DFT results

## clean W(110) surface, bis(ethylbenzene)molybdenum adsorbed on a full inhibitor layer of aniline (bound by aniline → C6H6N* + ½ H2; 2.7 per nm²), simulation cell cross-section 1.48 nm²
transition-state theory on r2SCAN+rVV10 results
remark: not checked against measurements; a structure isn't fully relaxed; with estimated vibrations
Arrhenius activation energy for molecular desorption (250 °C): 0.87 eV
log10 of the pre-exponential factor for molecular desorption in s⁻¹ at 250 °C: 18.4
log10 k_des (k_des in s⁻¹) for desorption of the intact molecule at 150 °C: 8.0
log10 k_des (k_des in s⁻¹) for desorption of the intact molecule at 250 °C: 10.0
log10 k_des (k_des in s⁻¹) for desorption of the intact molecule at 350 °C: 11.4

## amorphous SiO2 with 4.1 OH per nm², carrying the product of O-H* + CoCp2 → O-Co(C5H5)* + CpH, H2 adsorbed, 1.45 nm² cell
transition-state theory on rev-vdW-DF2//r2SCAN+rVV10 results
remark: not checked against measurements; one patch of a glass that a learned potential made; the precursor's own reaction is doubtful; the slab has a lower form
Arrhenius activation energy for molecular desorption (250 °C): 0.77 eV
log10 k_des (k_des in s⁻¹) for desorption of the intact molecule at 150 °C: 6.6
log10 k_des (k_des in s⁻¹) for desorption of the intact molecule at 250 °C: 8.3
log10 k_des (k_des in s⁻¹) for desorption of the intact molecule at 350 °C: 9.5
log10 k_des (k_des in s⁻¹) for desorption of the intact molecule at 450 °C: 10.4

## Ru(0001), with a quarter layer of O in hcp hollows (2×2), MoO2Cl2 adsorbed on a full inhibitor layer of aniline (bound by aniline → C6H6N* + ½ H2; 4.0 per nm²), 1.76 nm² cell
transition-state theory on r2SCAN+rVV10 results
remark: not checked against measurements; with estimated vibrations
Arrhenius activation energy for molecular desorption (400 °C): 0.58 eV
log10 of the pre-exponential factor for molecular desorption in s⁻¹ at 400 °C: 16.4
log10 k_des (k_des in s⁻¹) for desorption of the intact molecule at 250 °C: 10.8
log10 k_des (k_des in s⁻¹) for desorption of the intact molecule at 400 °C: 12.1
log10 k_des (k_des in s⁻¹) for desorption of the intact molecule at 550 °C: 12.9

## clean Cu(110) surface, bis(ethylcyclopentadienyl)ruthenium adsorbed on a full inhibitor layer of (dimethylamino)trimethylsilane (bound by SiMe3(NMe2) → SiC5H14N* + ½ H2; 1.9 per nm²), simulation cell cross-section 1.08 nm²
transition-state theory on optB88-vdW//r2SCAN+rVV10 results
remark: not checked against measurements; with estimated vibrations
Arrhenius activation energy for molecular desorption (250 °C): 0.89 eV
log10 k_des (k_des in s⁻¹) for desorption of the intact molecule at 150 °C: 7.6
log10 k_des (k_des in s⁻¹) for desorption of the intact molecule at 250 °C: 9.7
log10 k_des (k_des in s⁻¹) for desorption of the intact molecule at 350 °C: 11.0

## bare amorphous HfO2, tricarbonyl(2,3-dimethylbutadiene)ruthenium adsorbed, 1.19 nm² cell
transition-state theory on ωB97M-V//r2SCAN+rVV10 results
remark: not checked against measurements; one patch of a glass that a learned potential made
Arrhenius activation energy for molecular desorption (250 °C): 1.25 eV
log10 k_des (k_des in s⁻¹) for desorption of the intact molecule at 150 °C: 3.8
log10 k_des (k_des in s⁻¹) for desorption of the intact molecule at 250 °C: 6.7
log10 k_des (k_des in s⁻¹) for desorption of the intact molecule at 350 °C: 8.6
log10 k_des (k_des in s⁻¹) for desorption of the intact molecule at 450 °C: 10.0

## bare cubic TaN(100), distorted, tetrakis(ethylmethylamido)hafnium adsorbed, 1.54 nm² cell
transition-state theory on optB88-vdW//r2SCAN+rVV10 results
remark: not checked against measurements; a structure isn't fully relaxed; its electronic state is in doubt; the ideal slab's distortion is peculiar to this cell
Arrhenius activation energy for molecular desorption (250 °C): 3.32 eV
log10 k_des (k_des in s⁻¹) for desorption of the intact molecule at 150 °C: -15.4
log10 k_des (k_des in s⁻¹) for desorption of the intact molecule at 250 °C: -7.8
log10 k_des (k_des in s⁻¹) for desorption of the intact molecule at 350 °C: -2.7
log10 k_des (k_des in s⁻¹) for desorption of the intact molecule at 450 °C: 1.0

## clean (100)-oriented TiN surface, Mo(CO)6 adsorbed on a full inhibitor layer of HCOOH (bound by HCOOH → CHO2* + ½ H2; 5.6 per nm²), less one molecule per cell,, simulation cell cross-section 1.78 nm²
transition-state theory on rev-vdW-DF2//r2SCAN+rVV10 results
remark: not checked against measurements; its electronic state is in doubt; with estimated vibrations
Arrhenius activation energy for molecular desorption (250 °C): 0.72 eV
log10 k_des (k_des in s⁻¹) for desorption of the intact molecule at 150 °C: 10.3
log10 k_des (k_des in s⁻¹) for desorption of the intact molecule at 250 °C: 12.0
log10 k_des (k_des in s⁻¹) for desorption of the intact molecule at 350 °C: 13.1

## (0001) face of 4H-SiC with a single OH on every outermost silicon, tetrakis(ethylmethylamido)hafnium adsorbed, simulation cell cross-section 1.80 nm²
transition-state theory on r2SCAN+rVV10 results
remark: not checked against measurements; on the hexagonally stacked one of this polytype's two terraces
Arrhenius activation energy for molecular desorption (250 °C): 0.70 eV
log10 of the pre-exponential factor for molecular desorption in s⁻¹ at 250 °C: 19.7
log10 k_des (k_des in s⁻¹) for desorption of the intact molecule at 150 °C: 11.3
log10 k_des (k_des in s⁻¹) for desorption of the intact molecule at 250 °C: 12.9

## a-Al2O3 (7.2 OH/nm²), bis(acetylacetonato)dioxomolybdenum adsorbed on a full inhibitor layer of acetylacetone (enol) (bound by Hacac + OH* → C5H7O2* + H2O; 3.6 per nm²), less one molecule per cell,, simulation cell cross-section 1.11 nm²
transition-state theory on HSE06-D3(BJ)//r2SCAN+rVV10 results
remark: not checked against measurements; crowded by its periodic images; one patch of a glass that a learned potential made; the slab has a lower form; with estimated vibrations
Arrhenius activation energy for molecular desorption (250 °C): 1.00 eV
log10 k_des (k_des in s⁻¹) for desorption of the intact molecule at 150 °C: 6.6
log10 k_des (k_des in s⁻¹) for desorption of the intact molecule at 250 °C: 8.9
log10 k_des (k_des in s⁻¹) for desorption of the intact molecule at 350 °C: 10.5

## disordered RuO2/Ru(0001) with 3.8 OH nm⁻², a stand-in for ruthenium's native oxide, tricarbonyl(trimethylenemethane)ruthenium adsorbed on a full inhibitor layer of pyridine (bound by pyridine → pyridine*; 1.9 per nm²), simulation cell cross-section 1.57 nm²
transition-state theory on optB88-vdW//r2SCAN+rVV10 results
remark: not checked against measurements; its electronic state is in doubt; one patch of a glass that a learned potential made; the reference layer relaxed to a lower form; with estimated vibrations
Arrhenius activation energy for molecular desorption (250 °C): 1.09 eV
log10 k_des (k_des in s⁻¹) for desorption of the intact molecule at 150 °C: 4.6
log10 k_des (k_des in s⁻¹) for desorption of the intact molecule at 250 °C: 7.1
log10 k_des (k_des in s⁻¹) for desorption of the intact molecule at 350 °C: 8.7

## clean Mo(110) surface, dicarbonyl(methylcyclopentadienyl)(nitrosyl)molybdenum adsorbed on a full inhibitor layer of aniline (bound by aniline → C6H6N* + ½ H2; 2.6 per nm²), less one molecule per cell,, simulation cell cross-section 1.54 nm²
transition-state theory on rev-vdW-DF2//r2SCAN+rVV10 results
remark: not checked against measurements; the adsorbed molecule has taken so much charge that it has all but reacted; with estimated vibrations
Arrhenius activation energy for molecular desorption (250 °C): 5.74 eV
log10 k_des (k_des in s⁻¹) for desorption of the intact molecule at 150 °C: -47.0
log10 k_des (k_des in s⁻¹) for desorption of the intact molecule at 250 °C: -33.9
log10 k_des (k_des in s⁻¹) for desorption of the intact molecule at 350 °C: -25.1

## clean Co(0001) surface, MoCl5 adsorbed on a full inhibitor layer of butylphosphonic acid (bound by BuPO3H2 → PC4H10O3* + ½ H2; 5.4 per nm²), simulation cell cross-section 1.47 nm²
transition-state theory on r2SCAN+rVV10 results
remark: not checked against measurements; the adsorbed precursor is ionized, so this holds only at about one per cell; with estimated vibrations
Arrhenius activation energy for molecular desorption (400 °C): 0.84 eV
log10 of the pre-exponential factor for molecular desorption in s⁻¹ at 400 °C: 16.8
log10 k_des (k_des in s⁻¹) for desorption of the intact molecule at 250 °C: 8.7
log10 k_des (k_des in s⁻¹) for desorption of the intact molecule at 400 °C: 10.6
log10 k_des (k_des in s⁻¹) for desorption of the intact molecule at 550 °C: 11.7